Simulation summary

formula; space group; system; theory; work function [eV]
(001) orthorhombic P1 Ti1 V1 surface; Pnma, no. 62; outermost layer Ti, subsurface P; DFT (r2SCAN); 4.1
(101) tetragonal Si2 Te1 Zr5 surface; I4/mcm, no. 140; outermost layer Zr, subsurface Te; DFT (r2SCAN); 3.1
(101) tetragonal Nd1 Ni2 Sn2 surface; P4/nmm, no. 129; outermost layer Nd, subsurface NiSn; DFT (r2SCAN); 3.4
ScRu2; P63/mmc; (10-11) surface, ending in half a plane of Ru over ScRu; DFT (r2SCAN); 3.7